Calculated properties

compound	symmetry	theory	result
SrCaAl2Si2	P-3m1	r2SCAN	average QTAIM atomic volume of Sr 20.5 Å3; average QTAIM atomic volume of Ca 14.9 Å3; average QTAIM atomic volume of Al 14.6 Å3; average QTAIM atomic volume of Si 38.6 Å3
monoclinic C12H10N4	No. 14	r2SCAN+rVV10	enthalpy of formation 0.1 eV/atom
rhombohedral Ba3Tm4O9 (barium thulium oxide)	No. 155	r2SCAN	elastic constant C11 208 GPa; elastic constant C12 87.1 GPa; elastic constant C13 60.1 GPa; elastic constant C33 235 GPa; elastic constant C44 46.2 GPa; elastic constant C14 -6.5 GPa
trigonal intermetallic Sr2Ag6Zn	No. 164	r2SCAN	n(Ag 4d) per atom summed over filled states 9.9; occupied Ag 4d band center relative to the Fermi level -4.87 eV; n(Zn 3d) per atom summed over filled states 10; occupied Zn 3d band center relative to the Fermi level -7.28 eV